| formula | case | functional | remark | Ga 1s binding energy shift without final-state effects, relative to the Ga average in the defect-free film [eV] | defect-induced initial-state shift in the Ga 1s binding energy of the same atom [eV] |
|---|---|---|---|---|---|
| gallium zinc oxide (amorphous, 5 Ga per 1 Zn) | Ga atom (bonded to 4 O; 3.10 Å from the defect) at an O vacancy (charge +2; the missing O was bonded to 3 Ga; nearest metals Ga at 1.9 Å, Ga at 2.8 Å, Ga at 2.9 Å, Ga at 3.1 Å and Ga at 3.6 Å) | r²SCAN | not checked against measurements; a learned potential made the glass; includes a lasting rearrangement of the glass; without the cell's charged background, about 0.2 eV higher per unit of positive charge; with the core hole its sign may differ | -0.74 | -0.59 |
| indium gallium oxide (amorphous, 1 In per 5 Ga) | Ga atom (bonded to 4 O; 3.83 Å from the defect) at an O vacancy with one H 2.2 Å away (charge -1; as H on metal; the missing O was bonded to 3 Ga; the metals nearest to the vacant site are Ga at 1.5 Å, Ga at 1.6 Å, Ga at 2.2 Å, In at 3.2 Å and Ga at 3.4 Å) | r²SCAN | not checked against measurements; a learned potential made the glass; metals trap two of the electrons, and in HSE06 such forms are almost never as stable as charge +1; without the cell's charged background, about 0.2 eV higher per unit of positive charge; with the core hole its sign may differ | 0.41 | -0.17 |
| indium gallium oxide (amorphous, 1 In per 2 Ga) | Ga atom (bonded to 5 O; 3.33 Å from the defect) (the higher in shift of 2 such) at interstitial H (charge +1; as a hydroxyl; nearest metals Ga at 2.3 Å, Ga at 2.5 Å, Ga at 2.6 Å, In at 2.8 Å and In at 2.9 Å) | r²SCAN | not checked against measurements; a learned potential made the glass; without the cell's charged background, about 0.2 eV higher per unit of positive charge; with the core hole its sign may differ | 0.27 | 0.05 |